At the r²SCAN level, an In atom (bonded to 5 O; 3.78 Å from the defect) at an O vacancy holding one H (charge +1; as H on metal; the missing O was bonded to 3 In and 1 Ga; nearest metals In at 2.2 Å, In at 2.3 Å, Zn at 2.8 Å, In at 2.8 Å and Ga at 3.3 Å) in amorphous In-Ga-Zn oxide (In:Ga:Zn = 4:1:1) (remark: such values missed their lab check, which had only other elements; a learned potential made the glass) shows a quadrupole coupling constant C_Q of ¹¹⁵In of -156 MHz and a η (EFG) of 0.41.

According to RPBE, the coincidence interface of Ru(0001) with N-terminated wurtzite AlN(000-1) (commensurate 4:3 interface supercell, rotated 30°, AlN strained 0.5%/0.5%) (remark: not checked against measurements; an idealized interface; its electronic or magnetic state is unsure) has a W_sep, cleavage plane in Ru behind its interfacial layer of 4.60 J/m².

At the rev-vdW-DF2 level, CO on Si-terminated NbSi2(10-12) shows a change in zero-point energy upon adsorption of 0.07 eV, a sum of net atomic Bader charges over the adsorbate of -0.37 e, an adsorbate-induced work function change, one adsorbate per 1.53 nm² of 0.05 eV and a highest harmonic vibrational frequency of the adsorbate of 1946 cm^-1.

According to r2SCAN+rVV10 with HSE06 band edges + a hydrogenic model with r2SCAN's band mass, Hf on Al's site in In3AlAs4 [P-43m] (an ordered alloy, in the growth that favours it most, with chemical potentials relative to the elements of -1.63 eV for Hf and -0.49 eV for Al) (remark: not checked against measurements) has a ΔEf(q = 0) with the Fermi energy at the VBM of 1.77 eV.

At the r²SCAN level, MoSi2 [I4/mmm] (C11b structure, in shear on (001) along [100], other stresses relaxed) shows a min. phonon freq. (21% shear strain, small-supercell q-points, excl. Γ acoustic modes, imaginary if < 0) of 0.73 THz.

According to transition-state theory on r2SCAN+rVV10, the reaction [C7H5O2]* + Ru(EtCp)2 → EtCp* + [C7H5O2]Ru(EtCp) (Ru(EtCp)2 = bis(ethylcyclopentadienyl)ruthenium) at a full inhibitor layer of benzoic acid (bound by PhCOOH + NH2* → C7H5O2* + NH3; 4.3 per nm²), less one molecule per cell, on amorphous Si3N4, surface groups: 4.3 NH2/nm² + 4.3 NH/nm² (supercell area 1.16 nm², p_gas = 10 Pa) (remark: not checked against measurements; from a constrained structure, not a true saddle; its edge-sharing tetrahedra may be unusually reactive; one patch of a glass that a learned potential made; the final products' energy is unknown; the slab has a lower form; with estimated vibrations) has a log₁₀ of the net reaction rate per surface site (s⁻¹) at 150 °C, side reactions ignored of -75.8, a log₁₀ of the net reaction rate per surface site (s⁻¹) at 250 °C, side reactions ignored of -61.6 and a log₁₀ of the net reaction rate per surface site (s⁻¹) at 350 °C, side reactions ignored of -51.9.

At the detailed balance with unit sticking on optB88-vdW//rev-vdW-DF2 level, Mo(PhEt)2 adsorbed on Mo(321) (PhEt: ethylbenzene) (remark: the same calculation in rev-vdW-DF2 missed its lab check on binding energies) shows a log10(k_des/s⁻¹) at 200 °C of -41.9, a log10(k_des/s⁻¹) at 300 °C of -31.4 and a log10(k_des/s⁻¹) at 400 °C of -24.2.

According to ωB97M-V//r2SCAN+rVV10, the reaction Al* + 3 F* + Zn(C2H5)2(g) → Al vacancy + AlF2(C2H5)(g) + ZnF(C2H5)(g) at a top Al atom (originally bonded to 3 O and 3 F) on fluorinated α-Al2O3(0001), with 15.3 F per nm² (1.37 nm² cell) (remark: r2SCAN+rVV10 missed its lab check on which materials etch) has an overall energy of reaction per atom etched of 5.20 eV.

According to optB88-vdW//rev-vdW-DF2, the reaction Al(C2H5)2Cl* → Al(C2H5)Cl* + C2H5* on Al/Co-terminated CoAl(110) (remark: this method puts whole depositions too far uphill) has a reaction energy with each species adsorbed separately of -0.38 eV.

At the rev-vdW-DF2 level, the reaction Al(CH3CH(CH2)CH3)(dmap)* → Al(CH3CH(CH2)CH3)* + dmap* on Al/Ni-terminated NiAl(110) (dmap: 1-dimethylamino-2-propoxide) (remark: this method puts whole depositions too far uphill) shows a reaction energy with each species adsorbed separately of 0.85 eV.

According to r²SCAN, an O atom (of a hydroxyl; neighbours Zn at 2.19 Å (which has 4 O), In at 2.20 Å (5 O), In at 2.28 Å (6 O); H at 0.971 Å; 0.97 Å from the defect) at an O vacancy holding two H (charge +2; as one H on metal and a hydroxyl; the missing O was bonded to 1 In and 2 Ga; nearest metals Ga at 1.7 Å, In at 2.2 Å, Ga at 2.5 Å, Zn at 3.0 Å and Ga at 3.5 Å) in amorphous InGaZnO4 with a low mass density of 5.53 g cm⁻³ (remark: such values missed their lab check; a learned potential made the glass) has a ¹⁷O quadrupole coupling C_Q (eQV_zz/h) of -6.00 MHz and a η (EFG) of 0.81.

According to scalar-relativistic r2SCAN, the isolated neutral Cd–I diatomic system (spin-polarized (unrestricted), lowest state found) has a net number of unpaired electrons at 2.4 Å of 1 and a net number of unpaired electrons at 2.6 Å of 1.

At the ωB97M-V//r2SCAN+rVV10 level, HCl on α-quartz SiO2(0001) with 9.7 geminal silanols per nm² (0.70 intact molecules per nm²) (remark: the same calculation in r2SCAN+rVV10 missed its lab check) shows an electronic adsorption energy ΔE_ads, exothermic negative of -0.19 eV.

At the PBEsol level, a random distribution of aluminum vacancies in RuAl [No. 221] (Al-site fraction 6%, overall site fraction 2.8/100) shows a minimum Al–Al nearest-neighbor distance of 2.84 Å, a minimum Al–Ru nearest-neighbor distance of 2.49 Å and a minimum Ru–Ru nearest-neighbor distance of 2.41 Å.

According to r2SCAN+rVV10, a surface Zr atom (bonded to 6 O, and to Cl of the adsorbate; 1.6 Å below the adsorbate-free surface's top heavy atom; one of 2 alike) beside reacted Si(nPr)Cl3 (split into C3H7Cl2Si (on O and Zr) and Cl (on Zr)) on hydroxylated monoclinic ZrO2(-111) surface (4.5 bridging OH/nm²) (adsorbate coverage of 0.75 per nm²) (remark: other products may be lower) has a d_min(Zr–O) of 2.02 Å, a largest bond length d(Zr–O) of 2.43 Å and an interatomic distance of the Zr-Cl bond (substrate to adsorbate) of 2.73 Å.

At the r2SCAN on HSE06 geometries level, a phosphorus substitutional on germanium paired with a missing silicon atom (P_Ge–v_Si) in zinc-blende SiGe (an ordered alloy, charge -1, spin 1, about C3v symmetry, nucleus: Ge with 3 Si at 2.41 to 2.43 Å, with the most spin, mean of 3 alike) (remark: the ground state is unsure) shows a Voronoi atomic spin population ρ of 0.290 electrons.

At the r2SCAN+rVV10 level, RuO4 adsorbed on a full inhibitor layer of methanesulfonic acid (bound by MeSO3H → CH3SO3* + ½ H2; 5.7 per nm²), less one molecule per cell, on clean Ru(0001) (in-plane cell area 1.57 nm²) shows a minimum interatomic distance between O of the adsorbed molecule and Ru of the substrate surface of 1.92 Å, a h(Ru) of the precursor above the uppermost heavy atom of the unperturbed layer of -0.5 Å and a Bader net charge of the adsorbate of -1.07 e.

According to HSE06 on r2SCAN geometries, an In atom (neighbours O at 2.11, 2.13, 2.16, 2.23 and 2.26 Å; nearest metal In at 3.24 Å; 2.22 Å from the defect) with the most spin in its sphere at an O vacancy (charge +1; the missing O was bonded to 4 In; nearest metals In at 2.2 Å, In at 2.3 Å, In at 2.3 Å, In at 2.4 Å and In at 3.6 Å) in amorphous In-Ga mixed oxide with a molar In-to-Ga ratio of 3:1 (remark: a learned potential made the glass; it may ionize in a larger cell; this form is never the stable one in HSE06) has a s-orbital spin population in the atom's PAW sphere of 0.036 electrons, an α minus β p-electron population in the atom's PAW sphere of 0.023 electrons and a d component of the site-projected spin magnetisation (PAW sphere) of 0.006 electrons.

According to r²SCAN, S trapped at a vacancy of Al in TiAl [P4/mmm] (S next to 8 Ti and 4 Al, including the vacancy's formation, S taken from H2S with release of H2, removed Al referred to the pure element) (remark: not checked against measurements; run without spin, though r2SCAN would give the crystal moments) has a dissolution energy neglecting zero-point vibrations of 0.48 eV and a solution energy E_sol including zero-point energy of 0.37 eV.

At the HSE06 level, an O vacancy near the interface of Al2O3 on As-terminated In0.5Ga0.5As(001) (5.2 Å into the amorphous Al2O3 from interface 1, the upper As-terminated (001) face of In0.5Ga0.5As against Al2O3, at a site bonded to 3 Al) (remark: one site in one model; the glass itself may hold the carrier; this method missed its lab check) shows a defect transition level (+1/0) above EV of In0.5Ga0.5As of 0.45 eV, a CTL (+1/0) depth below the In0.5Ga0.5As CBM of 0.07 eV, an E(+1/0) − EV, with EV of amorphous Al2O3 of 4.31 eV and a CTL (+1/0) depth below the a-Al2O3 CBM of 1.13 eV.

At the transition-state theory on rev-vdW-DF2//r2SCAN+rVV10 level, the reaction Hf(NMe2)4 → HfC8H24N4(H)* (in which the surface's O-H bond parts, with what it took from the surface in brackets; Hf(NMe2)4 = tetrakis(dimethylamido)hafnium) at a full inhibitor layer of 1,3-dimethylimidazol-2-ylidene (bound by IMe + H* → C5H9N2*; 0.8 per nm²) on amorphous HfO2 surface with an OH density of 6.7 nm⁻² (supercell area 1.19 nm², p_gas = 10 Pa) (remark: not checked against measurements; crowded by its periodic images; one patch of a glass that a learned potential made; other bonds change too; the product can fall back, so it assumes a further step that takes 1 s; with estimated vibrations) shows a log₁₀ of the net reaction rate per surface site (s⁻¹) at 150 °C, side reactions ignored of 2.8, a log₁₀ of the net reaction rate per surface site (s⁻¹) at 250 °C, side reactions ignored of -1.7 and a log₁₀ of the net reaction rate per surface site (s⁻¹) at 350 °C, side reactions ignored of -4.7.

According to HSE06 on r2SCAN geometries, Mo_i at the Lomer dislocation in Si [No. 227] (Burgers vector 1/2⟨110⟩, line along ⟨110⟩, glide plane (001), core structure: 5/7 ring, one defect per 15.4 Å of line) (remark: the same calculation in r2SCAN missed its lab check; the crystal between the cell's cores is strongly sheared) has a defect–dislocation binding energy for q = 0, positive for attraction of 0.79 eV.

At the r2SCAN + a Boltzmann size-effect model level, CuS2 [No. 58] ((110) single crystal, transport along [001], fully diffuse surface scattering (p = 0)) (remark: not checked against measurements; its bulk resistivity comes from a calculation that missed its lab check) shows an electrical resistivity at T = 295 K for a square cross-section interconnect line with 5 nm width of 48.8 micro-ohm cm, an electrical resistivity at T = 295 K for a square cross-section interconnect line with 10 nm width of 36.3 micro-ohm cm and an electrical resistivity at T = 295 K for a square cross-section interconnect line with 20 nm width of 30.1 micro-ohm cm.

According to rev-vdW-DF2, CHC(O)CF(O)O(ads) on Cu(111) (remark: this method missed its lab check) has a formation energy (gas-phase reference states: CH4, H2O, HF, H2) of 6.86 eV.